First-principles data

## RbCrTe2 in R3m
r²SCAN+rVV10 results
total magnetic moment per atom: 0.75 μB/atom

## NiPdAu in P4/nmm, no. 129
DFT (r2SCAN) results
total magnetic moment per atom: 0.33 μB/atom

## ScTi5Pd6 in Immm, no. 71
DFT (r2SCAN) results
total magnetic moment per atom: 0.00 μB/atom

## Na6VF12 in P-1, no. 2
DFT (r2SCAN) results
total magnetic moment per atom: 0.00 μB/atom

## V2Pd6Zn in Fmmm, no. 69
DFT (r2SCAN) results
total magnetic moment per atom: 0.00 μB/atom

## PaPuN2Se in I4mm
DFT (r2SCAN) results
total magnetic moment per atom: 1.00 μB/atom

## Ba2U(SH)S4 in Cmc2_1, no. 36
r²SCAN+rVV10 results
total magnetic moment per atom: 0.00 μB/atom

## SrCa2CrF8 in Pmmm, no. 47
r²SCAN+U results
total magnetic moment per atom: 0.00 μB/atom

## CoV3Sb2(PO4)6 in P1
r²SCAN+U results
total magnetic moment per atom: 0.22 μB/atom

## Cs2Li2US4 in C2/m, no. 12
r²SCAN+rVV10 results
total magnetic moment per atom: 0.22 μB/atom

## WMo2Cr in F-43m, no. 216
DFT (r2SCAN) results
total magnetic moment per atom: 0.07 μB/atom

## TlCu2MoCl8 in P-1, no. 2
r²SCAN+U+rVV10 results
total magnetic moment per atom: 0.00 μB/atom

## MnInF3 in P-1, no. 2
r²SCAN+U+rVV10 results
total magnetic moment per atom: 0.00 μB/atom

## Pd8Se in P-62m, no. 189
DFT (r2SCAN) results
total magnetic moment per atom: 0.13 μB/atom

## K3Np2PuS6 in C2/m, no. 12
r²SCAN+rVV10 results
total magnetic moment per atom: 1.08 μB/atom

## Cs2LiFeH6 in P-3m1, no. 164
DFT (r2SCAN) results
total magnetic moment per atom: 0.00 μB/atom